Calculated properties

## hydroxylated m-HfO₂(001) with 7.6 bridging OH/nm², band of the bend of OH bonded to two Hf (mixed with the symmetric Hf-O stretch of O bonded to two Hf; the 5th highest in wavenumber of 5 such; one mode per cell) at the reacting site after the step O-H* + (O)2HfCl2* → (O)3HfCl* + HCl (earlier: HfCl4 binds at O-H and loses Cl as HCl, then the grafted group loses Cl as HCl to another O-H; one surface proton had also moved), 1.1 nm² cell
GGA-PBEsol results
remark: such values missed their lab check in r2SCAN+rVV10; the product may have lower forms; less sure, as it couples to atoms that were held
harmonic wavenumber: 668 cm^-1

## In₀.₅Ga₀.₅As(110) slab, initially bare, with Cl surface coverage of 5.5 atoms per square nanometre, reaction 1/2 Cl2(g) → Cl(surface), 1.46 nm² cell
HSE06//r²SCAN+rVV10 results
remark: r2SCAN+rVV10 missed its lab check on metals; a rebuilt layer, which a real surface needn't reach; the alloy is an ordered stand-in
mean ΔE_rxn from zero up to this coverage: -1.72 eV
incremental reaction energy, averaged from 4.1 per nm² up to this coverage: -1.87 eV

## bixbyite In₂O₃, complex of substitutional Mo on the In site and a vacancy on the In sublattice, charge +1, spin 1/2, on the In site with 6 O at a mean 2.18 Å and the In site with 6 O at a mean 2.19 Å, about C1 symmetry, nucleus: In with 6 O at 2.07 to 2.30 Å, 2.3 Å from the atom with the most spin
PBEsol on HSE06 geometries results
remark: this charge is never the stable one
CQ(¹¹⁵In): 89.4 MHz
spin density integrated over the atom's Voronoi cell: -0.005 electrons

## Zn on W's site in amorphous Ru46W28N26, mean over sites
PBEsol on r²SCAN geometries results
remark: not checked against measurements; a learned potential made the glass; other atoms move most in some hops; some hops end in hardly any well; only 2 sites gave a value; sites were chosen for an easy hop of the host's atom
energy barrier for hopping into an adjacent W vacancy: 0.68 eV

## product complex of the gas-phase protolysis Rh(C2H4)2(acac) + HBr → Rh(C2H4)2Br + Hacac, singlet; Hacac: acetylacetone (enol), acac: acetylacetonate
ωB97X-D3(BJ) results
r(Rh–O) of the scissile bond: 2.14 Å
rhodium-oxygen bond order from Mayer analysis for the bond that the reaction breaks: 0.17
r(H–Br) of the scissile bond: 4.17 Å
hydrogen-bromine bond order from Mayer analysis for the bond that the reaction breaks: 0.00
Rh-Br internuclear distance for the bond formed in going from reactants to products: 2.47 Å
Mayer bond index of the Rh-Br bond that the reaction creates: 0.74

## bare (110) facet of InAs, etch step *AsH2 + *AsH → *As + AsH3(g) (AsH3 forming from AsH2 and a neighbouring AsH; once the site has reacted with 3 HBr), 1.57 nm² cell
transition-state theory on RPBE//r²SCAN+rVV10 results
remark: not checked against measurements; a higher saddle may lie on the way; the initial surface may have a lower form
log10 k for crossing the barrier at 25 °C (k in s⁻¹): -6.6
log10 k for crossing the barrier at 250 °C (k in s⁻¹): 2.1
log10 k for crossing the barrier at 600 °C (k in s⁻¹): 6.8

## V_O defect in the interface region of a-HfO₂ on a-SiO₂, 1.4 Å into the amorphous SiO2 from interface 2, total charge +1, reaction: H in the O vacancy → the vacancy + H on a nearby anion
r²SCAN + transition-state theory with a kT/h prefactor results
remark: one path at one site in one model; an end point may not be fully relaxed; may include a change elsewhere in the stack; more than one step, with one saddle converged; the reactants have a lower arrangement; not checked against measurements
log10(kf/s⁻¹) with zero-point energy correction at 125 °C: -25.1
log10(kf/s⁻¹) with zero-point energy correction at 400 °C: -9.3

## Si dangling bond (backed by two C and one N) with added OH near the interface of nitrided SiO2 on 4H-SiC(11-20), 0.7 Å into the 4H-SiC from interface 2
HISS results
remark: one site in one model; the site was built around H, so may be tight; a lower structure may be missing; its depth differs with its charge; not checked against measurements
passivation reaction energy (negative if exothermic) exchanging atoms with O2 molecules and H2 molecules (Fermi level at mid-gap of 4H-SiC): -5.27 eV
passivation energy using H₂O, liberating 1/2 H₂, negative when exothermic, with EF at gap centre of 4H-SiC: -2.51 eV